First-principles data

Cd(C₆H₆PO₂)Cl·H₂O in C2/c, no. 15 | r2SCAN+rVV10 | ρ 2.39 g/cc | decomposition energy (negative if stable) 132 meV atom⁻¹ | E_coh 4.59 eV/atom
PdSmSb₂ in P4/nmm, no. 129 | r2SCAN meta-GGA | ρ 8.54 g/cc | decomposition energy (negative if stable) 37 meV atom⁻¹ | density of states at the Fermi level 0.58 per eV per atom
CdBiS₂Cl in Pnma, no. 62 | r2SCAN+rVV10 | ρ 5.93 g/cc | decomposition energy (negative if stable) -31 meV atom⁻¹ | E_coh 3.09 eV/atom
Mo₅Nb in Cmmm, no. 65 | r2SCAN+rVV10 | ρ 9.99 g/cc | decomposition energy (negative if stable) 0 meV atom⁻¹ | E_coh 6.19 eV/atom | density of states at the Fermi level 0.48 per eV per atom
AlNi₄Si₃ in R3, no. 146 | r2SCAN meta-GGA | ρ 6.39 g/cc | decomposition energy (negative if stable) 39 meV atom⁻¹ | E_coh 5.02 eV/atom | density of states at the Fermi level 0.24 per eV per atom
chalcopyrite zinc germanium phosphide | r2SCAN meta-GGA | ρ 4.17 g/cc | decomposition energy (negative if stable) -40 meV atom⁻¹; vs measured: density = 4.17 g/cm³ (chalcopyrite)
W₃Ti in Immm, no. 71 | r2SCAN meta-GGA | ρ 15.74 g/cc | decomposition energy (negative if stable) 23 meV atom⁻¹ | E_coh 7.21 eV/atom | density of states at the Fermi level 0.74 per eV per atom
InBiS₃ in Pnma, no. 62 | vdW-DF-cx | ρ 5.90 g/cc